Computed values

When Si_ad on free-standing ML 2H-MoTe₂ is calculated with hybrid DFT (HSE06) (remark: the same atoms are lower as another defect; such sites, shapes and spins missed their lab check), the height of the Si atom above the sheet's outer atomic plane (charge -1) is 1.27 Å, the Bader charge of the Si atom (charge -1) is 0.46 e, the distance from the Si atom to its nearest neighbour, Te (charge -2) is 2.61 Å, the height of the Si atom above the sheet's outer atomic plane (charge -2) is 1.24 Å and the Bader charge of the Si atom (charge -2) is 0.41 e.